Computed values

| crystal | case | functional | remark | E<sub>onset</sub>(with defect) − E<sub>onset</sub>(without defect) for the same atom's O K-edge absorption [eV] | shift in the center of gravity of the O K-edge absorption relative to the same atom without the defect [eV] |
|---|---|---|---|---|---|
| InGaZnO<sub>4</sub> (amorphous, quench rate = 3 K/ps) | O atom (neighbours Zn at 1.94 Å (which has 4 O), Zn at 2.03 Å (4 O), Zn at 2.11 Å (4 O), In at 2.13 Å (6 O); 3.46 Å from the defect) at an O vacancy (charge +2; the missing O was bonded to 2 In and 2 Zn; nearest metals Zn at 2.1 Å, In at 2.2 Å, In at 2.3 Å, Zn at 2.5 Å and Ga at 2.7 Å) | r2SCAN with half a core hole | such values missed their lab check; a learned potential made the glass; includes a lasting rearrangement of the glass | 0.39 | -0.10 |